r2SCAN meta-GGA run on amorphous InGaZnO₄, In atom (bonded to 6 O; 3.95 Å from the defect) at interstitial H (charge -1; as a hydroxyl; nearest metals Zn at 2.4 Å, Zn at 2.6 Å, In at 2.8 Å, In at 2.8 Å and In at 2.9 Å) (remark: such values missed their lab check, which had only other elements; a learned potential made the glass; it may ionize in a larger cell; metals trap two of the electrons, and in HSE06 such forms are almost never as stable as charge +1) finished: quadrupole coupling C_Q of ¹¹⁵In = 240 MHz, field-gradient asymmetry η = 0.63